Computed values

* Im-3m Mo(110) on P4/nmm BaHfN2(001): r2SCAN+rVV10 (remark: this method failed a lab check: work of separation) work of separation 0.827 J/m²
* CaIn2P2 (0001) (P6_3/mmc) on BaSiO3 (001) (P2_12_12_1): r2SCAN+rVV10 work of separation 0.687 J/m², shortest distance across 2.19 Å, interface dipole 2.02 eV
* TeO2 (110) (P4_12_12) grown on Tm2O2S (0001) (P-3m1): r2SCAN+rVV10 with HSE06 band edges (remark: 4f levels left out) valence offset (film less substrate) -0.701 eV, conduction offset (film less substrate) -0.707 eV
* 1L-LaOBr/1L-BiTeI: r2SCAN+rVV10 binding energy 9.74 meV/Å², spacing 3.61 Å, interface dipole -0.0282 eV
* B3 ZnO: r2SCAN+rVV10 bulk modulus 154 GPa; vs experiment: ZnO (wurtzite, P63mc): bulk modulus = 142.4 GPa
* Pm-3m SrMg(100) on Pnma YF3(010): r2SCAN+rVV10 with HSE06 band edges (remark: this method failed a lab check: a barrier's change between two metals on one substrate) electron barrier 1.90 eV, hole barrier 8.42 eV
* TiO2 (101) (I4_1/amd) grown on Si (111) (Fd-3m), lattice match 2: r2SCAN+rVV10 with HSE06 band edges valence offset (film less substrate) -2.80 eV, conduction offset (film less substrate) -0.321 eV; vs experiment: the interface of Si with TiO2 (amorphous): conduction band offset = 0.1 eV (TiO2's edge is the higher, film); the interface of Si with TiO2 (anatase): valence band offset = 1 eV (Si's edge is the higher, film, amorphous interfacial layer present, temperature-dependent leakage current)
* TiSe (10-10) (P6_3/mmc) on W2B (001) (I4/mcm): r2SCAN+rVV10 work of separation 2.94 J/m², shortest distance across 2.48 Å, contact potential -1.14 eV
* PtAs2 (110) (Pa-3) on SnS (100) (Pnma): r2SCAN+rVV10 work of separation 0.710 J/m², shortest distance across 2.31 Å, interface dipole 0.606 eV
* NdCd (110) (Pm-3m) on a MnTiO3 (01-12) (R-3) substrate: r2SCAN+rVV10 with HSE06 band edges (remark: this method failed a lab check: a barrier's change between two metals on one substrate; 4f levels left out) electron barrier 0.744 eV, hole barrier 2.61 eV
* Pa-3 PdSb2(111) on R-3m B6O(10-11), fit 2: r2SCAN+rVV10 with HSE06 band edges (remark: this method failed a lab check: a barrier's change between two metals on one substrate) electron barrier 1.98 eV, hole barrier 0.822 eV
* monolayer MoSSe (S side down) on Mo(110): r2SCAN+rVV10 unrelaxed work of separation 1.99 J/m², spacing 2.21 Å, work function of the contact 4.67 eV, change of vacuum level on adding the sheet -0.425 eV
* P-4m2 Ga2AsP(100) [zincblende (110)] on R-3m AgScO2(0001), fit 3: r2SCAN+rVV10 with HSE06 band edges valence offset (film less substrate) 1.06 eV, conduction offset (film less substrate) -0.704 eV
* tetragonal Mg2CrIr5B2 in P4/mbm, No. 127: r2SCAN meta-GGA density 13.90 g/cm³, energy above competing phases -12 meV/atom, cohesive energy 5.96 eV/atom, states at Fermi level 0.20 per eV per atom
* WC (10-11) (P-6m2) on Cu2SiSe3 (010) (Cc): r2SCAN+rVV10 shortest distance across 2.03 Å, interface dipole -0.792 eV
* P-6m2 MoP(10-10) on Ia-3 Ho2O3(100): r2SCAN+rVV10 shortest distance across 1.59 Å, interface dipole 1.31 eV
* InAs0.1875P0.8125/In0.875Ga0.125As0.6875P0.3125 on InP(001): HSE06+SOC electron barrier from the first layer into the second -0.226 eV, hole barrier from the first layer into the second -0.272 eV, theoretical first layer's gap 1.17 eV, theoretical second layer's gap 0.668 eV
* AlGaAs2 (100) (P-4m2) [zincblende (110)] on La2Zr2O7 (110) (Fd-3m), lattice match 2: r2SCAN+rVV10 work of separation 1.10 J/m², shortest distance across 1.79 Å, interface dipole 1.93 eV
* Ca2Ge (100) (Pnma) grown on MgO (100) (Fm-3m): r2SCAN+rVV10 with HSE06 band edges valence offset (film less substrate) 4.43 eV, conduction offset (film less substrate) -1.57 eV
* C (0001) (P6_3/mmc) on Rb2S (110) (Fm-3m), lattice match 3: r2SCAN+rVV10 (remark: this method failed a lab check: work of separation) work of separation 0.272 J/m²
* Fm-3m Ir(110) on I4/mmm ZrAl3(001): r2SCAN+rVV10 work of separation 5.79 J/m², shortest distance across 2.39 Å, contact potential 0.870 eV
* Hf2N2S (01-11) (P-3m1) grown on Te2O5 (001) (P2_1): r2SCAN+rVV10 with HSE06 band edges valence offset (film less substrate) 2.99 eV, conduction offset (film less substrate) 1.40 eV
* Au (100) (Fm-3m) on a Hf2N2S (01-11) (P-3m1) substrate: r2SCAN+rVV10 with HSE06 band edges (remark: this method failed a lab check: a barrier's change between two metals on one substrate) electron barrier 0.761 eV, hole barrier 0.989 eV
* Fm-3m Pt(100) on Cmcm CaPtO3(011): r2SCAN+rVV10 with HSE06 band edges (remark: this method failed a lab check: a barrier's change between two metals on one substrate) electron barrier 1.47 eV, hole barrier 1.63 eV